| crystal | space group | theory | largest acousto-optic figure of merit for longitudinal sound [10⁻¹⁵ s³/kg] | largest Brillouin figure n⁷p²/ρv [10⁻⁹ m² s/kg] | change of the mean refractive index with pressure [10⁻³ per GPa] |
|---|---|---|---|---|---|
| InPF₆ | R3̄ | r2SCAN+rVV10 | 15.11 | 150.7 | 20.25 |